DFT results

rev-vdW-DF2 gives Zr$_3$S$_2$Se$_2$Te$_2$ in P3m1 (P3m1-ordered, unlike-pair fraction 26%) (remark: doubtful: a label or description may not fit the structure that was computed) an energy relative to the P3m1 order with 16% unlike pairs of -19.44 meV/atom.